HfZrC2 (R-3m), (10-10) surface, 4.7 Å film / GGA-PBE (remark: doubtful: it includes the strain energy of another functional's geometry) / surface energy γ 3.98 J/m^2